When the reaction Hf(OiPr)4 → C12H27HfO4* + H* (by C-H scission; Hf(OiPr)4 = tetraisopropoxohafnium) at a full inhibitor layer of butanethiol (bound by BuSH → C4H9* + S* + ½ H2; 2.7 per nm²) on bare W(110) (1.48 nm² cell) is calculated with r2SCAN+rVV10 (remark: an unconfirmed saddle), the Bader partial charge on the reacting W atom in the transition-state structure is 0.39 e, the Bader partial charge on the reacting C atom in the transition-state structure is -0.28 e and the Bader partial charge on the reacting H atom in the transition-state structure is -0.10 e.

We ran ωB97M-V//ωB97X-D3(BJ) on the gas-phase ion-pair dissociation e⁻ + Al(SiH3)Cl → Al(SiH3)⁺ + Cl⁻ + e⁻ (remark: not checked against measurements) and found that its 0 K thermochemical threshold energy is 7.46 eV.

When B19 MoPt (structure optimized with r2SCAN, axes chosen so that c > a > b) is calculated with r2SCAN + Boltzmann transport with a constant mean free path (remark: not checked against measurements), the [ρ(B) − ρ(0)]/ρ(0) (orbital, B ⊥ J, mean of three axes, Bλ = 100 T nm) is 0.70 %, the [ρ(B) − ρ(0)]/ρ(0) (orbital, B ⊥ J, mean of three axes, Bλ = 1000 T nm) is 25 %, the ordinary (orbital) longitudinal magnetoresistance averaged over three axes at a field–mean-free-path product of 100 T nm is 0.23 % and the ordinary (orbital) longitudinal magnetoresistance averaged over three axes at a field–mean-free-path product of 1000 T nm is 5.3 %.

We ran r2SCAN on r2SCAN+rVV10 geometries on one CO2 molecule in a-C:H (36 at.% H, C96H54) (diffusion bottleneck in a single cell, its center 1.74 Å from the closest atom of the guest-free glass, closest contact d(C–H) = 1.78 Å) (remark: not checked against measurements; the glass is a bond-switching model; for the intact gas, which may also react with the glass) and found that its gas permeation barrier, taken as the maximum insertion energy along the easiest path through the glass with respect to the free gas is 2.51 eV and its energy barrier for diffusion along the easiest path through the glass (highest point minus lowest-energy site) is 2.61 eV.

We ran r2SCAN+rVV10 on the reaction Si-Si + HF → Si-F + H-Si of one molecule with one Si-Si bond in amorphous Si40C44H60 (SiC:H, [H] = 42 at.%) (at one 2.21 Å bond picked as typical, with the attacked Si bonded to 1 H, 2 C and 1 Si, and the leaving Si to 3 C and 1 Si at angles of 88°, 100° and 115° to the bond, at the transition state) (remark: the glass is a bond-switching model; other bonds change too; the attacked bond doesn't fully break) and found that its q_Bader(attacked Si) is 2.46 e, its atoms-in-molecules (AIM) net charge of the leaving silicon is 2.48 e, its Bader charge on the F atom of the molecule is -0.73 e and its Bader effective charge of the H atom that undergoes transfer is -0.44 e.

We ran PBEsol on rescaled r2SCAN geometries on H interstitial migration in hexagonal Os (space group P6_3/mmc, no. 194) (remark: the same calculation in r2SCAN missed its lab check on activation energies) and found that its [001] migration barrier ΔE_mig without zero-point vibrational energy (ZPVE) is 0.50 eV and its E_m along [001] (incl. r2SCAN ZPE) is 0.58 eV.

When the gas-phase reaction MoCl4(NCMe)2 → MoCl4(NCMe) + MeCN (NCMe: acetonitrile) is calculated with a collision-limit estimate on ωB97M-V//PBE0-D3(BJ) (remark: not checked against measurements; at the collision or kT/h limit), the common logarithm of an upper bound on the high-pressure-limit rate constant in s⁻¹ at 300 °C is 13.1.

We ran r2SCAN+rVV10 on the reaction AlH3(NMe3) → AlH3* + NMe3 (AlH3(NMe3) = trihydrido(trimethylamine)aluminium) on a-Si3N4 with 4.3 NH2/nm² and 4.3 NH/nm² (1.16 nm² surface unit cell) (remark: its edge-sharing tetrahedra may be unusually reactive; one patch of a glass that a learned potential made; the slab has a lower form) and found that its bond distance of the new Al-N bond in the final state is 1.99 Å.

When the Σ13 (111) twist grain boundary in fcc Al is calculated with PBEsol + Landauer transport (remark: the same calculation in r2SCAN missed its lab check), the RA is 0.245 fΩ m², the mean electron reflectivity is 26.5 % and the areal Landauer conductance is 1.083 ×10¹⁵ S/m².

When B_In at the P-core Lomer edge dislocation in cubic In1 P1 (space group F-43m, no. 216) (Burgers vector 1/2⟨110⟩, line along ⟨110⟩, glide plane (001), core structure: 5/7 ring, one defect per 16.7 Å of line) is calculated with DFT-r2SCAN (remark: the crystal between the cell's cores is strongly sheared), the shortest bond length of B at the dislocation core in the 0 charge state is 2.02 Å, the Loewdin partial charge of the boron atom at the dislocation core, for overall defect charge 0 is -0.40 e, the distance from the dislocation core center to the most stable site, q = 0 is 4.7 Å and the ΔV/V (Voronoi) of its most favorable site in the clean core (q = 0) is -8.1 %.

When SiF4 adsorbed on bare Cu(111) (coverage 1.14 per nm², intact) is calculated with r2SCAN+rVV10 (remark: this method missed its lab check), the adsorption energy E_ads (negative = exothermic) is -0.29 eV.

We ran CCSD(T)//PBE0-D3(BJ) on the gas-phase reaction Te(OiPr)2 → Te(OiPr) + OiPr (remark: not checked against measurements) and found that its reaction enthalpy for bond cleavage at 298 K is 251.5 kJ mol⁻¹.

We ran r2SCAN-D4//ωB97X-D3(BJ) on the gas-phase reaction CoCp(CO) + SiF(OH)(OSiH3)2 → CoH(OSiF(OSiH3)2)Cp(CO) (second reactant: a molecular model of a silanol beside a fluoride; surface modeled: silica) (remark: not checked against measurements) and found that its activation enthalpy ΔH‡ at 298 K for the triplet pathway from isolated reactants is 80.5 kJ mol⁻¹.

When an In atom (bonded to 5 O at 2.07 to 2.30 Å) in amorphous InZnO_x (In/Zn = 1/1) (defect-free, melt-quenched sample 4) is calculated with HSE06 on r2SCAN geometries (remark: such values missed their lab check, which had only other elements; a learned potential made the glass; the sign means little, as η is near 1), the ¹¹⁵In quadrupole coupling C_Q (eQV_zz/h) is -211 MHz.

When homoepitaxial Mo cluster of 6 atoms on Mo(110) (unreacted with the surface) is calculated with r2SCAN+rVV10 (remark: this method missed its lab check), the energy of the heaped or upright form less the flat-lying form is 2.00 eV.

We ran ωB97M-V//r2SCAN+rVV10 on C6H6 adsorbed on amorphous Al2O3 with 7.2 OH per nm² (1.11 nm² cell) (remark: not checked against measurements; includes a surface proton's move; one patch of a glass that a learned potential made; the slab has a lower form) and found that its molecular adsorption energy (negative if bound) is -0.72 eV.

We ran DFT-PBEsol on hexagonal Ga1 N1 (space group P6_3mc, no. 186) (wurtzite-type, compressed along [2-1-10] with transverse and shear stresses relaxed to zero) (remark: past the first instability in r2SCAN) and found that its compressive Cauchy stress at a compressive strain of 27% is 135.6 GPa and its compressive Cauchy stress at a compressive strain of 28% is 112.2 GPa.

We ran PBE0-D3(BJ)//ωB97X-D3(BJ) on the gas-phase dissociation CrCp → Cr + Cp (remark: not checked against measurements) and found that its ΔE_diss(0 K) is 2.27 eV.

When the reaction O-H* + HfCp(NMe2)3 → O-Hf(C5H5)(NMe2)2* + HNMe2 (HfCp(NMe2)3 = (cyclopentadienyl)tris(dimethylamido)hafnium) at a full inhibitor layer of butylphosphonic acid (bound by BuPO3H2 + OH* → PC4H10O3* + H2O; 3.3 per nm²) on amorphous HfO2 with 6.7 OH per nm² (1.19 nm² cell, gas at 10 Pa) is calculated with transition-state theory on optB88-vdW//r2SCAN+rVV10 (remark: not checked against measurements; from a constrained structure, not a true saddle; one patch of a glass that a learned potential made; the final products' energy is unknown; with estimated vibrations), the log10 of the net rate per site in s⁻¹ at 150 °C, for this reaction in the absence of competing ones is -51.5, the log10 of the net rate per site in s⁻¹ at 250 °C, for this reaction in the absence of competing ones is -43.0 and the log10 of the net rate per site in s⁻¹ at 350 °C, for this reaction in the absence of competing ones is -37.3.

When lutetium-doped zinc blende AlN, 33.3 at.% on the cation sublattice (σ = 0, single SQS configuration, Al32Lu16N48) is calculated with HSE06 on r2SCAN+rVV10 geometries (remark: not checked against measurements), the valence-band maximum relative to that of the wurtzite phase, aligned at the anions is -0.07 eV and the lowest unoccupied level relative to that of the wurtzite phase, aligned at the anions is -0.43 eV.

We ran rev-vdW-DF2 on r2SCAN+rVV10 geometries on one Cu atom on free-standing nanoporous graphene with a F-terminated one-ring pore (6 C atoms removed, 6 rim atoms each bonded to one F) (remark: the same calculation in r2SCAN+rVV10 missed its lab check; a lower state that displaces an atom of the sheet isn't counted) and found that its depth of the deepest binding site below the free-atom energy (positive if bound) is 0.44 eV and its energy of the lowest-energy site referenced to the adatom on the pristine sheet is -0.06 eV.

We ran rev-vdW-DF2 on Al(N(CH3)2)2(iPr-amd) adsorbed on Al-terminated θ-CuAl2(001) (iPr-amd: N,N'-diisopropylacetamidinate) (remark: this method missed its lab check on binding energies) and found that its harmonic ΔG_ads at 200 °C, 10 Pa is -0.36 eV, its harmonic ΔG_ads at 300 °C, 10 Pa is 0.01 eV and its harmonic ΔG_ads at 400 °C, 10 Pa is 0.38 eV.

When gaseous Nb((CH3)3CN)(CH3NCH2)(N(CH3)2)2 is calculated with ωB97X-D3(BJ), the net dipole moment is 0.66 D.

We ran r2SCAN on HSE06 geometries on the F–N complex (FO–NO) in bixbyite In2O3 (space group Ia-3, no. 206) (charge +1, spin 1/2, about C1 symmetry, nucleus: N with 4 In at 2.11 to 2.54 Å, part of the defect and with the most spin) (remark: in a test radical the isotropic part was over 25% off the all-electron value) and found that its isotropic hyperfine parameter A_iso of ¹⁴N is 50.7 MHz and its ¹⁴N anisotropic hyperfine constant b (A∥ = a + 2b) is 37.0 MHz.

We ran HSE06 on r2SCAN geometries on a Zn atom (bonded to 4 O; 3.64 Å from the defect) at an O vacancy holding one H (charge +1; as H on metal; the missing O was bonded to 4 In; nearest metals In at 2.0 Å, In at 2.3 Å, In at 2.5 Å, In at 2.7 Å and In at 3.6 Å) in amorphous phase of In-Ga-Zn-O with 2:1:1 cation stoichiometry (remark: such values missed their lab check; a learned potential made the glass) and found that its C_Q (e²qQ/h) of ⁶⁷Zn is -15.7 MHz.

When a C atom (in C2H6ClSi; bonded to 3 H and Si; one of 2 alike) of the adsorbed product of the step O-H* + SiMe3Cl → O-SiMe2Cl* + CH4 on α-cristobalite SiO2(101) with 4.9 single silanols per nm² (coverage 0.61 per nm²) is calculated with r2SCAN+rVV10 (remark: the product may have lower forms), the carbon–hydrogen bond length is 1.09 Å, the carbon–silicon bond length is 1.84 Å and the height z (z = 0 at the top heavy atom of the adsorbate-free surface) is 1.6 Å.

When polar orthorhombic (Pca21) ZrO2 with Ca on 3.12% of the cation sites and compensating vacancies on 1.56% of the O sites (stress-free cell, one SQS of composition Zr31CaO63, uniform +P to -P reversal, polar ↔ spacer layers) is calculated with HSE06 on r2SCAN+rVV10 geometries (remark: not checked against measurements), the energy barrier to polarisation reversal, ΔE_b is 39.0 meV per formula unit.

When Mo-site Os in free-standing 2H-MoSe2 single layer is calculated with dielectric-dependent range-separated hybrid r2SCAN (remark: such values missed their lab check), the transition level ε(2+/+) measured from the VBM is 0.33 eV, the transition level ε(2+/+) measured down from the CBM is 2.11 eV, the vacuum-aligned ε(+2/+1) is -5.66 eV, the transition level ε(+/0) measured from the VBM is 1.11 eV, the donor ionization energy (+/0) is 1.33 eV and the vacuum-aligned ε(+1/0) is -4.88 eV.

We ran PBEsol + Boltzmann transport with a constant mean free path on Nb2CAs MAX phase (space group P6_3/mmc, no. 194) (relaxed using the r2SCAN functional) (remark: the same calculation in r2SCAN missed its lab check) and found that its apparent carrier concentration from the magnitude of the mean Hall coefficient at 295 K is 6.41 ×10²² cm⁻³ and its Hall mobility per nanometre of carrier mean free path (T = 295 K) is 0.777 cm²/Vs.

We ran r2SCAN+rVV10 on ClF3 adsorbed on bare rutile SnO2(110) (coverage 0.78 per nm², intact) (remark: at best metastable, as a reacted form is lower in r2SCAN+rVV10) and found that its shortest bond length between an F atom of the adsorbate and an Sn atom of the surface is 2.14 Å and its largest change in chlorine-fluorine bond length on adsorption is 0.221 Å.

When tetragonal Au4 Lu1 (space group I4/m, no. 87) (relaxed using the r2SCAN functional) is calculated with r2SCAN+SOC, the ⟨v_F⟩ is 8.71 ×10⁵ m/s.

We ran LAK on r2SCAN geometries on an O atom (neighbours Ga at 1.88 Å (which has 4 O), In at 2.06 Å (5 O), Ga at 2.17 Å (4 O); 2.84 Å from the defect) at an O vacancy holding one H (charge +1; as H on metal; the missing O was bonded to 1 In and 2 Ga; nearest metals Ga at 1.8 Å, Ga at 2.2 Å, In at 2.5 Å, Ga at 2.8 Å and In at 3.6 Å) in amorphous InGaO_x (In/Ga = 1/1) (remark: such values missed their lab check; a learned potential made the glass) and found that its ¹⁷O quadrupolar coupling constant C_Q is 5.02 MHz and its asymmetry parameter η of the electric field gradient tensor is 0.67.